Computed values

1. Mg2Rh4Si3 (space group No. 64): DFT-r2SCAN unscreened plasma energy of free electrons 3.13 eV, least unscreened plasma energy over polarisations 2.70 eV, lowest plasmon 20.11 eV, plasmonic quality −ε1/ε2 at 633 nm 0.15, sunlight absorbed by an opaque piece 42 %, daylight through a 10 nm film 30 %
2. LaAu6 (space group C2/c): DFT-r2SCAN plasma frequency 3.58 eV, rms Fermi velocity 5.24 ×10⁵ m/s, resistivity times mean free path 22.5 ×10⁻¹⁶ Ω m², lowest plasma frequency 2.79 eV, highest plasma frequency 4.60 eV, resistivity times mean free path along best axis 15.0 ×10⁻¹⁶ Ω m²
3. BaCu2CoSe4 (space group No. 40): DFT-r2SCAN shear modulus 15.3 GPa, Young's modulus 41.5 GPa, Poisson ratio 0.35, density 5.41 g/cm³, hydrostatic bulk modulus 46.5 GPa, universal anisotropy index 0.19
4. Mn2IrSi (space group No. 216): DFT-r2SCAN reflectance (450 nm) 45 %, reflectance (550 nm) 51 %, reflectance (633 nm) 46 %, reflectance (650 nm) 47 %